Within r2SCAN, GaFeRhCo (Pmmm) is found to have a density ρ of 9.418 g/cm3, an average nearest-neighbor distance ⟨dNN⟩ of 2.521 angstrom, an average distance from Co to its 8 nearest neighbors of 2.544 angstrom and an average distance from Rh to its 8 nearest neighbors of 2.544 angstrom.

silicon ditelluride (Ibam) was studied in r²SCAN+D3(BJ), where its density ρ equals 4.519 g/cm3, its average nearest-neighbor distance ⟨dNN⟩ equals 2.523 angstrom, its lattice constant a equals 6.777 angstrom, its lattice parameter c equals 6.436 angstrom and its mean Te-site bond distance (CN = 2) equals 2.523 angstrom. As measured, SiTe2 (phase not stated) has a density of 4.39 g/cm³.

Within r2SCAN, Mg2Li2AsP (P-4m2) ((1,1) superlattice) is found to have a density ρ of 2.504 g/cm3, an average nearest-neighbor distance ⟨dNN⟩ of 2.615 angstrom, a lattice constant a of 4.291 angstrom, a lattice parameter c of 6.066 angstrom, an average distance from As to its 8 nearest neighbors of 2.642 angstrom and an average distance from P to its 8 nearest neighbors of 2.613 angstrom.

Within r2SCAN, Cd2Pb4SeS3Te2 (Cm) is found to have a density ρ of 7.473 g/cm3, an average nearest-neighbor distance ⟨dNN⟩ of 2.919 angstrom, a lattice constant a of 22.24 angstrom, a lattice constant b of 4.261 angstrom, a lattice parameter c of 7.371 angstrom and a cell angle beta (conventional cell) of 109.3 °.

NbMoSe3Te (P3m1) was studied in r²SCAN+D3(BJ), where its density ρ equals 6.839 g/cm3, its average nearest-neighbor distance ⟨dNN⟩ equals 2.595 angstrom, its lattice constant a equals 3.441 angstrom, its lattice parameter c equals 13.11 angstrom and its mean Nb-site bond distance (CN = 6) equals 2.593 angstrom.

Within PBEsol, Ru2ZrLu (Fm-3m) is found to have a density ρ of 11.27 g/cm3, an average nearest-neighbor distance ⟨dNN⟩ of 2.820 angstrom, a lattice constant a of 6.511 angstrom, an average distance from Lu to its 8 nearest neighbors of 2.820 angstrom and an average distance from Zr to its 8 nearest neighbors of 2.820 angstrom.

Within PBEsol, La4Pb3GeO4 (I4mm) is found to have a density ρ of 7.981 g/cm3, an average nearest-neighbor distance ⟨dNN⟩ of 2.608 angstrom, a lattice constant a of 5.746 angstrom, a lattice parameter c of 16.56 angstrom and a mean Ge-site bond distance (CN = 4) of 3.108 angstrom.

Within r2SCAN, Ta2WMoN4 (Amm2) is found to have a density ρ of 13.86 g/cm3, an average nearest-neighbor distance ⟨dNN⟩ of 2.191 angstrom, a lattice constant a of 2.903 angstrom, a lattice constant b of 5.743 angstrom, a lattice parameter c of 10.03 angstrom and a mean N-site bond distance (CN = 6) of 2.205 angstrom.

Within r2SCAN, Zn2SnGeBi4 (I-4) is found to have a density ρ of 7.251 g/cm3, an average nearest-neighbor distance ⟨dNN⟩ of 2.748 angstrom, a lattice constant a of 6.420 angstrom, a lattice parameter c of 12.87 angstrom and a mean Bi-site bond distance (CN = 4) of 2.785 angstrom.

Within r²SCAN+D3(BJ), SbSe (P-3m1) is found to have a density ρ of 5.995 g/cm3, an average nearest-neighbor distance ⟨dNN⟩ of 2.841 angstrom, a lattice constant a of 4.078 angstrom, a lattice parameter c of 23.16 angstrom and a mean distance between the Se site and its first-shell neighbors of 2.897 angstrom.

ScAgCs2Br6 (Fm-3m) was studied in HSE06, where its density ρ equals 4.372 g/cm3, its average nearest-neighbor distance ⟨dNN⟩ equals 2.932 angstrom, its lattice constant a equals 11.09 angstrom and its mean Sc-site bond distance (CN = 6) equals 2.655 angstrom.

Within r2SCAN, La6CuAuGa4 (I4/mmm) is found to have a density ρ of 7.165 g/cm3, an average nearest-neighbor distance ⟨dNN⟩ of 3.244 angstrom, a lattice constant a of 5.215 angstrom, a lattice parameter c of 23.40 angstrom, an average distance from Au to its 8 nearest neighbors of 3.231 angstrom and an average distance from Cu to its 8 nearest neighbors of 3.231 angstrom.

Li6BiSb (P4/mmm) (1 + 1 superlattice) was studied in PBEsol, where its density ρ equals 4.365 g/cm3, its average nearest-neighbor distance ⟨dNN⟩ equals 2.836 angstrom, its lattice constant a equals 4.647 angstrom, its lattice parameter c equals 6.560 angstrom, its average distance from Sb to its 8 nearest neighbors equals 2.827 angstrom and its average distance from Bi to its 8 nearest neighbors equals 2.861 angstrom.

Within PBEsol, Ni2Sc2Te (P-6m2) is found to have a density ρ of 5.922 g/cm3, an average nearest-neighbor distance ⟨dNN⟩ of 2.610 angstrom, a lattice constant a of 3.930 angstrom, a lattice parameter c of 7.019 angstrom and a mean Sc-site bond distance (CN = 9) of 2.837 angstrom.

Within r2SCAN, AlNaSe2 (R-3m) is found to have a density ρ of 4.131 g/cm3, an average nearest-neighbor distance ⟨dNN⟩ of 2.677 angstrom, a lattice constant a of 3.749 angstrom, a lattice parameter c of 20.60 angstrom and a mean Se-site bond distance (CN = 3) of 2.581 angstrom.

Within r2SCAN, strontium hexafluorozirconate (Fm-3m) is found to have a density ρ of 2.793 g/cm3, an average nearest-neighbor distance ⟨dNN⟩ of 2.066 angstrom, a lattice constant a of 8.864 angstrom and a mean Zr-site bond distance (CN = 6) of 2.016 angstrom.

W5Mo3 (Cmmm) was studied in r2SCAN, where its density ρ equals 15.86 g/cm3, its average nearest-neighbor distance ⟨dNN⟩ equals 2.736 angstrom, its lattice constant a equals 6.327 angstrom, its lattice constant b equals 8.948 angstrom, its lattice parameter c equals 4.466 angstrom and its mean Mo-site bond distance (CN = 8) equals 2.738 angstrom.

Within r²SCAN+D3(BJ), arsenic (R-3m) is found to have a density ρ of 4.268 g/cm3, an average nearest-neighbor distance ⟨dNN⟩ of 2.434 angstrom, a lattice constant a of 8.481 angstrom, a lattice parameter c of 11.23 angstrom and a mean As-site bond distance (CN = 3) of 2.434 angstrom. When As (grey, trigonal, R-3m) is measured, the density is 5.73 g/cm³ (298 K).

TaNaCs2TeSe3 (Cm) was studied in r2SCAN, where its density ρ equals 4.596 g/cm3, its average nearest-neighbor distance ⟨dNN⟩ equals 2.802 angstrom, its lattice constant a equals 7.596 angstrom, its lattice constant b equals 12.97 angstrom, its lattice parameter c equals 6.981 angstrom and its cell angle beta (conventional cell) equals 118.8 °.

ZnPb2O2I2 (C2/m) was studied in r²SCAN+rVV10, where its density ρ equals 7.611 g/cm3, its average nearest-neighbor distance ⟨dNN⟩ equals 2.359 angstrom, its lattice constant a equals 11.80 angstrom, its lattice constant b equals 4.025 angstrom, its lattice parameter c equals 8.260 angstrom and its cell angle beta (conventional cell) equals 121.6 °.

Ca6SeSTe4 (C2/m) was studied in r2SCAN, where its density ρ equals 4.018 g/cm3, its average nearest-neighbor distance ⟨dNN⟩ equals 3.058 angstrom, its lattice constant a equals 22.81 angstrom, its lattice constant b equals 4.374 angstrom, its lattice parameter c equals 7.572 angstrom and its cell angle beta (conventional cell) equals 109.4 °.

ZnBeSeTe (R3m) was studied in PBEsol, where its density ρ equals 5.267 g/cm3, its average nearest-neighbor distance ⟨dNN⟩ equals 2.324 angstrom, its lattice constant a equals 3.976 angstrom, its lattice parameter c equals 19.41 angstrom and its mean Be-site bond distance (CN = 4) equals 2.378 angstrom.

NaTlTeBr4Cl2 (C2) was studied in HSE06, where its density ρ equals 3.781 g/cm3, its average nearest-neighbor distance ⟨dNN⟩ equals 2.732 angstrom, its lattice constant a equals 7.256 angstrom, its lattice constant b equals 12.66 angstrom, its lattice parameter c equals 7.131 angstrom and its cell angle beta (conventional cell) equals 91.27 °.

Within HSE06, Cd4PbS4Se (R3m) is found to have a density ρ of 5.128 g/cm3, an average nearest-neighbor distance ⟨dNN⟩ of 2.594 angstrom, a lattice constant a of 4.232 angstrom, a lattice parameter c of 54.12 angstrom and a mean Pb-site bond distance (CN = 4) of 2.841 angstrom.